Calculations on MnP-type PdGe with optB86b-vdW yield a density of states N(E) averaged over approximately EF ± 0.4 eV of 0.280 states/eV per atom.
With GGA-PBE, we obtain for an Au_Pt center in orthorhombic Ir3Pt (space group Cmmm, orthorhombic) (1 out of 8) a density of states N(E) averaged over approximately EF ± 0.4 eV of 1.237 states/eV per atom.
Calculations on a W_Mo center in orthorhombic MoGe2 (x_W = 25%) with DFT-LDA yield a density of states N(E) averaged over approximately EF ± 0.4 eV of 0.147 states/eV per atom.
With LDA (VWN), we obtain for an Au_Ru center in cubic TaRu3 (space group Pm-3m, cubic) (1 out of 24) a density of states N(E) averaged over approximately EF ± 0.4 eV of 1.055 states/eV per atom.
With GGA-PBEsol, we obtain for trigonal Ti2NbCN2 (space group P3m1, trigonal) a density of states N(E) averaged over approximately EF ± 0.4 eV of 0.401 states/eV per atom.
With r²SCAN, we obtain for a neutral Sn_Cu center in NiAs-type SnCu (space group P63/mmc, hexagonal) (supercell of 32 atoms) a density of states N(E) averaged over approximately EF ± 0.4 eV of 0.355 states/eV per atom.
Calculations on trigonal HfMoCN (space group P3m1, trigonal) with GGA-PBE yield a density of states N(E) averaged over approximately EF ± 0.4 eV of 0.398 states/eV per atom.
Calculations on a neutral H interstitial in Ag5Pb2O6 (space group P-31m) (26-atom cell) with SCAN yield a density of states N(E) averaged over approximately EF ± 0.4 eV of 0.142 states/eV per atom.
With GGA-PBE, we obtain for Au substituting for Cu (5-fold site) in SrCu2Sb2 (space group P4/nmm) (12.5% Au) (remark: doubtful: the k-mesh, or the interpolation on it, may be too coarse) a density of states N(E) averaged over approximately EF ± 0.4 eV of 0.258 states/eV per atom.
Calculations on a neutral Se_Pt center in CdI2-type PtSe2 (27-atom supercell at -1.5% (0001) epitaxial strain) with GFN1-xTB (tight binding) yield a density of states N(E) averaged over approximately EF ± 0.4 eV of 0.464 states/eV per atom.
With GGA-PBE, we obtain for a C_N center in rock-salt HfN (space group Fm-3m, cubic) (1 out of 27) a density of states N(E) averaged over approximately EF ± 0.4 eV of 0.273 states/eV per atom.
Calculations on a neutral V_N center (site 1 of 6) in monoclinic ordered Hf0.5Zr0.5N (space group Pm, monoclinic) (supercell of 24 atoms) with r²SCAN yield a density of states N(E) averaged over approximately EF ± 0.4 eV of 0.311 states/eV per atom.
With r²SCAN, we obtain for a Cd_Al center (4-fold site) in rhombohedral PtCuAl4 (space group R-3m, rhombohedral) (1 out of 16) a density of states N(E) averaged over approximately EF ± 0.4 eV of 0.335 states/eV per atom.
Calculations on Ce (space group Fm-3m) with GGA-PBEsol yield a density of states N(E) averaged over approximately EF ± 0.4 eV of 2.751 states/eV per atom.
Calculations on an I_Se center (site 1 of 4) in monoclinic ordered W0.5Mo0.5SeTe (space group Pm, monoclinic) (x_I = 25%) with r2SCAN+rVV10 (remark: doubtful: the average over energy may be far from the value at the Fermi level itself, and can even change the other way) yield a density of states N(E) averaged over approximately EF ± 0.4 eV of 0.267 states/eV per atom.
Calculations on a neutral Pd_Mg center in CsCl-type MgPd (supercell of 32 atoms) with GGA-PBEsol yield a density of states N(E) averaged over approximately EF ± 0.4 eV of 0.368 states/eV per atom.